Calculated properties

Formula, Space group, Case, Method, Remark, Result
elementary step cyclo[C(CHCH3)CHCHCHCHCH]* → cyclo[C(CHCH2)CHCHCHCHCH]* + H* on the Mo(321) surface, -, -, optB88-vdW//rev-vdW-DF2, not checked against measurements, reaction energy (each species adsorbed separately) -0.43 eV
α-quartz silica, "P3221, trigonal", "Tc_{Si}, charge +2, spin 1/2, about C2 symmetry, nucleus: O with 1 Si at 1.74 Å and 1 Tc at 1.74 Å, 1.74 Å from the atom with the most spin, mean of 2 alike", PBEsol on HSE06 geometries, -, isotropic ¹⁷O hyperfine coupling a -3.71 MHz; axial ¹⁷O hyperfine coupling b (A∥ = a + 2b) -18.6 MHz; quadrupole coupling eQVzz/h of ¹⁷O -4.23 MHz; net spin on the atom (in its Voronoi cell) 0.105 electrons